Simulation summary

When Ba5Mg4Si4 (space group I4/m) is calculated with r2SCAN, the energy of formation is -0.36 eV/atom.
When Sr2GaSi (space group Amm2, orthorhombic) is calculated with r2SCAN, the states at the Fermi level is 0.37 per eV per atom.
When Y2Ir4CuP3 (space group P-4m2, tetragonal) is calculated with r2SCAN, the interband ε2 (3 eV) is 13 and the interband ε2 (5 eV) is 9.5.
We ran r2SCAN shifted to the HSE06 gap+SOC on CaBiAlO4 (space group Cmcm) and found that its refractive index at long wavelengths is 2.12, its electronic permittivity is 4.51, its refractive index at 589 nm is 2.25, its birefringence at long wavelengths is 0.096, its birefringence at 589 nm is 0.119 and its onset of direct absorption at 1 per μm is 2.89 eV.
When Y3Ag3Al8 (space group Immm, orthorhombic) is calculated with r2SCAN, the electrons per atom (filled shells, Y 4d) is 2.3, the band centre from the Fermi level (filled shells, Y 4d) is -2.39 eV, the electrons per atom (filled shells, Ag 4d) is 9.7, the band centre from the Fermi level (filled shells, Ag 4d) is -5.89 eV, the electrons per atom (filled shells, Al 3p) is 2.3 and the band centre from the Fermi level (filled shells, Al 3p) is -3.40 eV.
We ran r2SCAN+U on MnPdAsO6 (space group C2/c, monoclinic) and found that its electrons per atom (filled shells, As 4p) is 1.1, its band centre from the valence band top (filled shells, As 4p) is -6.31 eV, its electrons per atom (filled shells, O 2p) is 4.9 and its band centre from the valence band top (filled shells, O 2p) is -3.60 eV.
When C6H16Cl4N2Pb (space group P2_1/c, monoclinic) is calculated with r2SCAN, the r2SCAN gap without the coupling is 3.43 eV.
We ran r2SCAN on CrFe2Ni (space group Cmm2) and found that its plasma frequency is 4.72 eV, its rms Fermi velocity is 3.63 ×10⁵ m/s, its resistivity times mean free path is 9.24 ×10⁻¹⁶ Ω m², its lowest plasma frequency is 3.71 eV, its highest plasma frequency is 5.30 eV and its resistivity times mean free path along best axis is 7.63 ×10⁻¹⁶ Ω m².
When FePtO2 (space group R-3m, rhombohedral) is calculated with HSE06, the sizes of the largest moments within atomic spheres (Fe) is 3.99 μB.
When SrCa2PbSe4 (space group P2/m, monoclinic) is calculated with r2SCAN+rVV10 shifted to the HSE06 gap, the refractive index at 589 nm (at 5° from a) is 2.69, the refractive index at 589 nm (along b) is 2.72 and the refractive index at 589 nm (nearly perpendicular to the ab plane) is 2.74.
When TiAu9 (space group C2/m, monoclinic) is calculated with r2SCAN, the interband ε2 (0.5 eV) is 76, the interband ε2 (0.75 eV) is 60, the interband ε2 (1 eV) is 46, the interband ε2 (1.25 eV) is 40, the interband ε2 (1.5 eV) is 45 and the interband ε2 (2 eV) is 29.
When Cs4Al2S5 (space group P-1, triclinic) is calculated with r2SCAN+rVV10, the volume is 32.1 Å³/atom.
When KNaZnO2 (space group C2/c, monoclinic) is calculated with r2SCAN, the energy of formation is -1.52 eV/atom.
We ran r2SCAN on Rb2InAt6O18 (space group R-3, rhombohedral) and found that its nearest neighbours (At–O) is 1.92 Å, its nearest neighbours (In–O) is 2.13 Å and its nearest neighbours (Rb–O) is 2.86 Å.
When Rb2PuO2F4 (space group C2/m) is calculated with r2SCAN+U, the energy above hull is 0.0 meV/atom and the density is 5.42 g/cm³.
When AlPS4 (aluminum thiophosphate) (space group C2/m, monoclinic) is calculated with r2SCAN+rVV10, the hole density of states mass is 2.6 m_e, the effective density of valence states at 300 K is 1e+20 per cm³ and the distance to the next valence band is 0.18 eV.
We ran r2SCAN on Ti4Ir7Ge6 (space group Im-3m, cubic) (remark: metallic, and in good metals electrons carry most of the heat) and found that its bulk over shear modulus is 2.29, its longitudinal sound speed is 5.24 km/s, its transverse sound speed is 2.75 km/s, its mean sound speed is 3.07 km/s, its Debye temperature is 370 K and its minimum lattice thermal conductivity is 0.97 W/(m K).
We ran r2SCAN on HfTa2Ir9 (space group P4/mmm, tetragonal) and found that its quadrupole coupling size (Ta) is 65.3 MHz and its highest NQR line (Ta) is 14.0 MHz.
We ran r2SCAN+U on Na3Ce2(CO3)4F (space group P6_3/mmc, hexagonal) and found that its other spins edge below the valence band top is 1.57 eV and its other spins edge above the conduction band bottom is 0.89 eV.
In experiments on BiCu3S3 (P212121), the optical gap is 1.4 eV (direct forbidden Tauc fit, optical absorption). We ran HSE06 on wittichenite (BiCu3S3) and found that its computed band gap is 1.71 eV.
We ran r2SCAN on SrAg2TiS4 (space group I222) and found that its hole mass (along c) is 0.21 m_e, its hole mass (along a) is 0.42 m_e and its hole mass (along b) is 0.51 m_e.
We ran r2SCAN on Ti2MoIr (space group P4/mmm, tetragonal) and found that its plasma frequency is 5.38 eV, its rms Fermi velocity is 5.03 ×10⁵ m/s, its resistivity times mean free path is 9.98 ×10⁻¹⁶ Ω m², its lowest plasma frequency is 5.00 eV, its highest plasma frequency is 6.08 eV and its resistivity times mean free path along best axis is 7.91 ×10⁻¹⁶ Ω m².
We ran r2SCAN on La2Ni6AlSi (space group C2/m, monoclinic) and found that its permittivity at 633 nm (ε1) is -8.9 and its permittivity at 633 nm (ε2) is 20.
We ran r2SCAN on LaPdPt (space group Cmcm, orthorhombic) and found that its wavelength (dip in reflectance) is 570 nm and its reflectance (dip in reflectance) is 46 %.
We ran r2SCAN+rVV10 on Cs2Ga6Ge3S14 (space group P-3m1, trigonal) and found that its energy above hull is 0.0 meV/atom, its cohesive energy is 3.87 eV/atom and its density is 3.66 g/cm³.
In experiments on MnO (Fm-3m), the ordered moment is 5 μB (for Mn, neutron diffraction). When wurtzite manganese(II) oxide (space group P6_3mc, hexagonal) is calculated with r2SCAN+U, the largest spin moment within a sphere is 4.01 μB and the best other order less best altermagnet is -46 meV per magnetic atom.
When Pd12Ga3Sn (space group P4/mmm) is calculated with r2SCAN, the computed band gap with spin-orbit coupling is 0.00 eV.
We ran r2SCAN+rVV10 on NaTl2Br3 (space group Immm) and found that its energy above hull is 37 meV/atom, its cohesive energy is 2.91 eV/atom, its density is 5.73 g/cm³ and its formation energy with spin-orbit coupling is -1.143 eV/atom.
When Mg3CoRh2Sn3 (space group P-62m, hexagonal) is calculated with r2SCAN, the energy of formation is -0.32 eV/atom.
We ran r2SCAN on La2CuAg3Sn4 (space group P-4m2, tetragonal) and found that its mean Bader basin volume (La) is 24.9 Å³, its mean Bader basin volume (Cu) is 17.5 Å³, its mean Bader basin volume (Ag) is 22.7 Å³ and its mean Bader basin volume (Sn) is 26.1 Å³.
We ran r2SCAN+rVV10 on Pb2HgO2Cl2 (space group C2/m, monoclinic) and found that its hole density of states mass is 1.0 m_e, its effective density of valence states at 300 K is 2.6e+19 per cm³ and its distance to the next valence band is 0.79 eV.
We ran r2SCAN+rVV10 on BaAlBrCl4 (space group C2/m) and found that its energy of formation is -2.18 eV/atom.